First-principles data

gaseous GeMe2(vinyl)⁻, singlet, anion of: dimethyl(vinyl)germanium | ωB97X-D3(BJ) | shortest center-to-ligand Ge-C distance: 2.012 Å | longest Ge–C distance from the central atom to a ligand: 2.032 Å | min ∠C-Ge-C: 95 deg | widest angle at germanium between two Ge–C bonds: 98 deg